DFT results

At the DFT (LDA) level, a vanadium substitutional on Ga in beta-GaN (substituted fraction x = 1/16) shows a theoretical widest DOS gap near the Fermi level EF of 2.174 eV and a theoretical highest occupied to lowest unoccupied eigenvalue gap of 0.000 eV. Measurements on undoped GaN (zincblende, F-43m) find a band gap of 3.23 eV (298 K).
At the DFT-r2SCAN level, the (100) surface of TiRh2 (Cmmm, No. 65) (t_film = 7.6 Å) shows a D(E) averaged from about 0.2 eV below to about 0.2 eV above EF of 0.712 states/eV per atom.